Computed values

Task: estimate the PBE result for Ta3Pb3Se4S2 in P321, No. 150.
Answer: energy of mixing from TaPbSe2 and TaPbS2 in the P-6m2 structure 0.184 meV/atom